Computed values

Formula & Symmetry & System & Theory & Elastic stiffness c33 [GPa] & Elastic stiffness c44 [GPa] & Hill-averaged Poisson ratio & Longitudinal wave velocity of the polycrystalline aggregate [km s⁻¹] & Speed of sound (shear waves, polycrystal) [km s⁻¹] & θD from elastic constants [K] \\
\hline
Bi₂ThLi₂ & #164 & - & HSE & 65.71 & 21.50 & 0.243 & 3.050 & 1.776 & 192.7 \\
Sr2AuO2I & R-3m & on the lattice of Ba2AuO2I & GGA-PBEsol & 49.95 & 10.19 & 0.243 & 2.844 & 1.656 & 180.6 \\
AlCu₂Hf₂SiAs₂ & #115 & - & r²SCAN & 159.1 & 76.50 & 0.262 & 5.051 & 2.868 & 375.9 \\
Pt₂BaP & #141 & - & HSE & 213.8 & 14.78 & 0.386 & 3.692 & 1.588 & 179.9 \\